Simulation summary

## InCl2 [Pnna]
HSE06 results
net magnetic moment: 0.00 μB/atom

## ZnAlAsSe [Pmn21]
r2SCAN+rVV10 results
net magnetic moment: 0.00 μB/atom

## SrAl2As2O7 [R-3c]
r2SCAN results
net magnetic moment: 0.00 μB/atom

## Ca5(AsO4)3F [P63/m]
r2SCAN results
net magnetic moment: 0.00 μB/atom

## AgHg2InTe4 [I-42m]
HSE06+D3 results
net magnetic moment: 0.00 μB/atom

## MoPd7 [Fm-3m]
r2SCAN results
net magnetic moment: 0.17 μB/atom

## Sr2La2Cr3SbO12 [C2/m]
r2SCAN results
remark: the magnetic order is undecided
net magnetic moment: 0.15 μB/atom

## GaS [R-3m]
r2SCAN+rVV10 results
net magnetic moment: 0.00 μB/atom

## Cu2MgSiTe4 [I-42m]
r2SCAN results
net magnetic moment: 0.00 μB/atom

## Ag3SiS4 [Pmn21]
r2SCAN results
net magnetic moment: 0.00 μB/atom

## BiNiIO6 [P-31c]
r2SCAN+U results
net magnetic moment: 0.00 μB/atom

## ZnWO4 [P2/c]
r2SCAN results
net magnetic moment: 0.00 μB/atom

## La3InTe6 [Cmc21]
r2SCAN+rVV10 results
net magnetic moment: 0.00 μB/atom

## La2Pt3Si [Pmm2]
r2SCAN results
net magnetic moment: 0.00 μB/atom

## Ba2YMn3O7 [Pmmm]
PBEsol results
net magnetic moment: 0.00 μB/atom

## K4LiNb5O15 [Pm]
r2SCANh results
net magnetic moment: 0.00 μB/atom

## matlockite-type BaBrF
HSE06 results
net magnetic moment: 0.00 μB/atom

## β-HfMo2O8 [C2/c]
HSE06 results
net magnetic moment: 0.00 μB/atom

## BaMgBiF [P4/nmm]
r2SCAN+rVV10 results
net magnetic moment: 0.00 μB/atom

## Na5Co3F12 [P-1]
r2SCAN+U results
net magnetic moment: 0.20 μB/atom

## ZrNbB2 [Amm2]
r2SCAN results
net magnetic moment: 0.00 μB/atom

## V2(SO4)3 [P21/c]
r2SCAN+U results
net magnetic moment: 0.24 μB/atom

## NaGaTe2 [I4/mcm]
r2SCAN results
net magnetic moment: 0.00 μB/atom

## TiVSnC [P-3m1]
r2SCAN+rVV10 results
net magnetic moment: 0.00 μB/atom